Computed values

We ran ωB97X-D3(BJ) on the reactant complex of the gas-phase ligand exchange Sc(N(CH3)2)3 + Si2H6 → ScH(N(CH3)2)2 + CH3N(CH3)SiH2SiH3 (calculated as a singlet) and found that its Sc-N distance (bond that the reaction breaks) is 2.03 Å, its Sc-N Mayer bond order (bond that the reaction breaks) is 0.80, its Si-H distance (bond that the reaction breaks) is 1.51 Å, its Si-H Mayer bond order (bond that the reaction breaks) is 0.77, its Sc-H distance (bond that the reaction forms) is 2.15 Å and its Sc-H Mayer bond order (bond that the reaction forms) is 0.18.